DFT results

L10 AuCu (P4/mmm), In substituting for Au, 1 in 16; r2SCAN+D3(BJ)+SOC; DOS within ~0.4 eV of EF: 0.288 states/eV per atom